First-principles data

amorphous WO3 with 4.1 OH per nm² (a model of tungsten's native oxide) versus methylated amorphous SiO2 (a model of SiOCH), with 2.8 Si-CH3 and 1.4 OH per nm², initial uptake of bis(ethylcyclopentadienyl)ruthenium after the inhibitor butylphosphonic acid (100 Pa; a layer with a one-molecule gap in each cell wherever it stays, which leaves SiOCH with none), precursor at 10 Pa; transition-state theory on optB88-vdW//r2SCAN+rVV10 (no better than guessing on published processes) (remark: r2SCAN+rVV10 missed its lab check on sticking probabilities; first steps on ideal surfaces, not a film's selectivity; one patch of a glass that a learned potential made; the limits are for a further step that takes 1 s or no time; the slab may have a lower form; this approach missed its lab check on selectivity; uptake on SiOCH may be too high; uptake on oxidised W is rough); lower limit of log10 of the uptake rate on oxidised W over that on SiOCH at 150 °C: 14.4; lower limit of log10 of the uptake rate on oxidised W over that on SiOCH at 250 °C: 12.7; upper limit of the base-10 logarithm of the uptake rate on oxidised tungsten relative to SiOCH at 150 °C: 18.1; upper limit of the base-10 logarithm of the uptake rate on oxidised tungsten relative to SiOCH at 250 °C: 14.7